RPBE at r2SCAN's lattice run on fluorite CaF2, Na(Ca)-F(i) complex, Cs geometry, charge q = 0 (remark: the structure may be metastable in r2SCAN; the structure changed as it relaxed) finished: minimum F–F distance at the defect (72-site cell, 1 k-point) = 1.728 Å, average Na–F bond length (3 bonds of the defect Na, 72-site supercell, single k-point) = 2.205 Å
PBEsol on HSE06 geometries run on wurtzite GaN [P6_3mc, hexagonal], Mn(Ga)-O(N) complex, charge +1, spin 2, about Cs symmetry, nucleus: N with 1 Mn at 1.93 Å and 3 Ga at 1.97 to 1.98 Å, 1.93 Å from the atom with the most spin finished: isotropic part of the nitrogen-14 hyperfine tensor = -1.90 MHz, ¹⁴N anisotropic hyperfine constant b (A∥ = a + 2b) = -1.06 MHz, e²Qq/h (¹⁴N) = 0.75 MHz, net unpaired spin inside the atomic Voronoi polyhedron = 0.001 electrons
BEEF-vdW on rev-vdW-DF2 geometries run on bare MgO(100), ordered monolayer of the sulfonic acid C4H10O3S (R-SO3H → RSO3* + H*, R = butyl, H* on a surface anion), 3.25 molecules per nm², 2 per cell (remark: this kind of calculation missed its lab check; such changes were mostly too negative) finished: ΔΦ (vacuum level shift, no band bending) = 1.39 eV
r2SCAN on HSE06 geometries run on α-Al2O3, vanadium substitutional on Al, charge +1, spin 1/2, about C1 symmetry, nucleus: O with 3 Al at 1.87 to 2.01 Å and 1 V at 1.88 Å, 1.88 Å from the atom with the most spin (remark: in a test radical the isotropic part was over 25% off the all-electron value) finished: isotropic hyperfine interaction with the oxygen-17 nucleus = -0.74 MHz, ¹⁷O anisotropic hfi parameter (A∥ − a)/2 = -6.16 MHz
RPBE at r2SCAN's lattice run on c-In2O3, N(O)-Zn(In) complex, C1 geometry, q = +4 (remark: the defect has a further local mode, which wasn't calculated) finished: ⟨d(N–O)⟩ over 2 O neighbors of the defect N = 1.264 Å
HISS run on wurtzite ZnO [P6_3mc, hexagonal], point defect Au(Zn), μ_tot(q = +1) = 0 μB, μ_tot(q = 0) = 1 μB (remark: a lower electronic state was found; such values missed their lab check) finished: relaxation energy in charge state +1, from the equilibrium geometry of charge state 0 = 1.51 eV, relaxation energy in charge state 0, from the equilibrium geometry of charge state +1 = 2.10 eV
r2SCAN meta-GGA run on In solute atom at the [001] symmetric tilt Σ5 (210) grain boundary in face-centred cubic Rh, Γ = 1/0.81 atoms/nm² (remark: not checked against measurements; the host has moments that may be an artifact) finished: surface binding energy of the solute relative to a substitutional site in bulk Rh, negative for binding, at the most stable site on either fracture surface = -1.71 eV
ωB97M-V//ωB97X-D3(BJ) run on gas-phase dissociation Sc(NH2)(OEt)2⁻ → Sc(NH2)(OEt)⁻ + OEt (remark: not checked against measurements; a structure keeps a stray imaginary mode) finished: 0 K dissociation energy = 4.43 eV
RPBE + harmonic transition-state theory on rescaled r2SCAN geometries and vibrations run on Ni3Al [Pm-3m], Cl migration by the interstitial mechanism, under 1 bar each of HCl and H2, as if the solution stayed dilute and no compound formed (remark: not checked against measurements; run without spin, though r2SCAN would give the crystal moments; the small cell strains the interstitial, raising its energy; the small cell strains the saddle, raising its energy) finished: log10 P (permeability in atoms/m/s, T = 100 °C) = -64.0, log10 P (permeability in atoms/m/s, T = 400 °C) = -27.6, log10 P (permeability in atoms/m/s, T = 800 °C) = -10.7
HISS + one-dimensional multiphonon theory with HSE06 coupling run on HfZrO4 [Pc, monoclinic], Al(Zr)-H(i) complex, total magnetic moment 1 μB for q = -1 and 0 μB for q = -2, metastable configuration at q = -1 (remark: one charge is never the lowest (negative U); the host also self-traps holes; near or past the s-wave limit, so it only shows fast capture; depends on where the coupling is taken; such values missed their lab check badly, and real capture can be far faster) finished: direct MPE hole capture cross section at 300 K (initial charge -2) = 6.5e-15 cm²
HSE06 on r2SCAN+rVV10 geometries run on Al- and W-codoped o-Hf0.5Zr0.5O2 (Pca2₁), Al at 12.5% and W at 6.25% of the cation sublattice, σ = 0, one Hf13Zr13Al4W2O64 SQS supercell, coherent polarization reversal with polar/spacer layer exchange (remark: another path to the same state is lower) finished: computed bandgap energy (at the transition state) = 4.07 eV
HSE06 hybrid DFT run on HfO2 [Pca21], Ta on Hf's site, charge 0, spin 1/2, about C1 symmetry, nucleus: O with 1 Ta at 2.02 Å and 2 Hf at 2.13 to 2.15 Å, 2.02 Å from the atom with the most spin (remark: the electron may be partly the host's own) finished: ¹⁷O A-tensor eigenvalue of smallest magnitude = -3.25 MHz, ¹⁷O A-tensor eigenvalue of intermediate magnitude = 5.65 MHz, ¹⁷O principal hyperfine coupling constant (largest in magnitude) = 7.22 MHz, core spin-polarisation contribution to A_iso(¹⁷O) = 0.77 MHz